Task: estimate the PBEsol result for Ba2TaO4 [I4/mmm].
Answer: density of states N(E) averaged over approximately E_F ± 0.2 eV 0.302 states/eV per atom